Migration of the P interstitial in elemental ruthenium in P6₃/mmc (in the direction of most rapid transport, [001]) was studied in PBEsol + harmonic transition-state theory on rescaled r2SCAN geometries and vibrations (remark: not checked against measurements; the small cell strains the interstitial, raising its energy; the small cell strains the saddle, raising its energy; most of the impurity would be trapped at vacancies, so a measured diffusivity would be lower), where its log10 of the diffusivity in m²/s (100 °C) equals -19.2, its log10 of the diffusivity in m²/s (400 °C) equals -13.5, its log10 of the diffusivity in m²/s (800 °C) equals -10.8, its activation energy of diffusion (Arrhenius slope at 400 °C) equals 0.95 eV and its log10 of the diffusion prefactor D0 in m²/s (400 °C) equals -6.4.
The reaction N-H* + HfI4 → N-HfI3* + HI at a full inhibitor layer of acetic acid (bound by AcOH + NH2* → C2H3O2* + NH3; 4.3 per nm²), less one molecule per cell, on a-Si₃N₄ surface bearing 4.3 NH₂ groups and 4.3 NH groups per nm² (supercell area 1.16 nm², p_gas = 10 Pa) was studied in transition-state theory on optB88-vdW//r2SCAN+rVV10 (remark: not checked against measurements; its edge-sharing tetrahedra may be unusually reactive; one patch of a glass that a learned potential made; the slab has a lower form; with estimated vibrations), where its log10 of the net rate per site in s⁻¹, ignoring competing reactions (150 °C) equals -6.0, its log10 of the net rate per site in s⁻¹, ignoring competing reactions (250 °C) equals -2.3 and its log10 of the net rate per site in s⁻¹, ignoring competing reactions (350 °C) equals -0.3.
Within RPBE//r2SCAN+rVV10, the etch step *RhBr + *Br → RhBr2(g) (the Rh is an adatom, and takes Br from the terrace) on Rh(111) with 4.0 Br/nm² on the terrace (simulation cell with a 0.99 nm² cross-section parallel to the surface) (remark: not checked against measurements; another form of the site takes a further ligand with no barrier; its electronic state is in doubt; r2SCAN+rVV10's magnetism here may be an artefact; the open-shell product is less sure) is found to have a reaction energy (to the separated products) of 2.20 eV.
Within optB88-vdW//rev-vdW-DF2, loss of the CF₃C(O)CC(CF₃)O ligand from adsorbed Ir(CF₃C(O)CC(CF₃)O)(CO)₂, giving Ir(CO)₂* + CF₃C(O)CC(CF₃)O*, on Ir(211) (remark: this method puts whole depositions too far uphill) is found to have a reaction energy (each species adsorbed separately) of -0.95 eV.
A Si dangling bond (backed by two Si and one Ge) (charge -1; 0.5 Å into the Si0.5Ge0.5 from the interface; nearest its centre are Si at 0.0 Å, Si at 2.4 Å and Si at 2.4 Å) in a stack of film of SiO₂ on (001) Si₀.₅Ge₀.₅ fully strained to Si was studied in PBEsol on HSE06 geometries (remark: atoms' shifts narrowly missed their lab check; one small model of the interface; the alloy is an ordered stand-in), where its initial-state O 1s binding-energy shift caused by the defect (one atom 3.4 Å from the defect's centre) equals -0.30 eV, its initial-state Si 2p binding-energy shift caused by the defect (one atom 3.6 Å from the defect's centre) equals -0.25 eV, its initial-state Ge 2p binding-energy shift caused by the defect (one atom 3.7 Å from the defect's centre) equals -0.37 eV, its initial-state Si 2p binding-energy shift caused by the defect (one atom 3.8 Å from the defect's centre) equals -0.36 eV, its initial-state O 1s binding-energy shift caused by the defect (one atom 3.8 Å from the defect's centre) equals -0.29 eV and its initial-state O 1s binding-energy shift caused by the defect (one atom 4.0 Å from the defect's centre) equals -0.26 eV.
Within HSE06 + Boltzmann transport with a constant relaxation time, Ag₃Sb in Pmmn (DFT-r2SCAN optimised structure, a_0 < c_0 < b_0) (remark: the same calculation in r2SCAN missed its lab check on Hall coefficients for a constant mean free path; a component's sign depends on the scattering that is assumed) is found to have an ordinary weak-field Hall coefficient at 295 K (negative if electron-like) (field along a) of -28.8 ×10⁻¹⁰ m³/C, an ordinary weak-field Hall coefficient at 295 K (negative if electron-like) (field along b) of 5.08 ×10⁻¹⁰ m³/C, an ordinary weak-field Hall coefficient at 295 K (negative if electron-like) (field along c) of -3.56 ×10⁻¹⁰ m³/C and an ordinary weak-field Hall coefficient at 295 K (negative if electron-like) (averaged over directions) of -9.08 ×10⁻¹⁰ m³/C.
The reaction Mn* + 2 Cl* → Mn vacancy + MnCl2(g) at a top Mn atom (originally bonded to 5 Cl) on MnCl₂(10-14) surface (simulation cell with a 1.58 nm² cross-section parallel to the surface) was studied in r2SCAN+rVV10 (remark: not checked against measurements), where its desorption energy of the etch product equals 2.81 eV.
Within HSE06 on r2SCAN+rVV10 geometries, rock salt ZnO with Na on 16.7% of the cation sites and Al on 16.7% of the cation sites (stress-free, one quasi-random Zn32Na8Al8O48 cell) (remark: the same calculation in r2SCAN+rVV10 missed its lab check) is found to have an energy relative to the wurtzite phase of 110.3 meV per formula unit.